Calculated properties

We ran r2SCAN+SOC on Sc8Si4TeSe3 (space group R-3m, no. 166) and found that its formation energy is -1.3 eV per atom.